{"formula": "GaVSe4", "sg": "I-4", "xc": "GGA-PBEsol", "formation energy [eV per atom]": -0.40}
{"formula": "Ge2Si3C3Sn2", "sg": "P3m1", "xc": "LAK", "remark": "doubtful: it includes the strain energy of another functional's geometry", "formation energy [eV per atom]": 0.48}
{"formula": "cubic TiSiO4", "sg": "F-43m", "xc": "r2SCAN+D3(BJ)-ATM", "remark": "doubtful: it includes the strain energy of another functional's geometry", "formation energy [eV per atom]": -3.08}
{"formula": "monoclinic GaIn3Se4", "sg": "Cm", "case": "ultrathin sheet, thickness 1 layer", "xc": "MACE-MPA-0+D3(BJ) (machine-learned potential)", "formation energy [eV per atom]": -0.46}